Simulation summary

[r2SCAN+rVV10] CH₅N₃ (space group P2₁2₁2₁, #19): mean Bader charge on carbon atoms = 1.71 e, mean Bader charge on hydrogen atoms = 0.49 e, mean Bader charge on nitrogen atoms = -1.38 e
[r2SCAN+rVV10] La₃BiTe₆ (space group Cmc2₁, #36): mean Bader charge on lanthanum atoms = 1.73 e, mean Bader charge on bismuth atoms = 0.76 e, mean Bader charge on tellurium atoms = -0.99 e
[r2SCAN+rVV10] K3Cd2Cl7 (space group I4/mmm): mean Bader charge on potassium atoms = 0.89 e, mean Bader charge on cadmium atoms = 1.22 e, mean Bader charge on chlorine atoms = -0.73 e
[r2SCAN+rVV10] C₇H₉NO (space group P2₁/c, #14): mean Bader charge on carbon atoms = 0.11 e, mean Bader charge on hydrogen atoms = 0.19 e, mean Bader charge on oxygen atoms = -1.25 e, mean Bader charge on nitrogen atoms = -1.24 e
[DFT-r2SCAN] Hf₃In (space group Pm3̄m, #221): mean Bader charge on hafnium atoms = 0.43 e, mean Bader charge on indium atoms = -1.28 e
[DFT-r2SCAN] Nb₁₂PtSn₃ (space group Pmmm, #47): mean Bader charge on niobium atoms = 0.41 e, mean Bader charge on platinum atoms = -2.01 e, mean Bader charge on tin atoms = -0.99 e
[DFT-r2SCAN] Ac(CN2)Br (space group P21/m): mean Bader charge on actinium atoms = 2.27 e, mean Bader charge on carbon atoms = 1.74 e, mean Bader charge on nitrogen atoms = -1.64 e, mean Bader charge on bromine atoms = -0.74 e
[r2SCAN+rVV10] CsEuBrCl₂ (space group P4/mbm, #127): mean Bader charge on cesium atoms = 0.87 e, mean Bader charge on europium atoms = 1.56 e, mean Bader charge on bromine atoms = -0.80 e, mean Bader charge on chlorine atoms = -0.82 e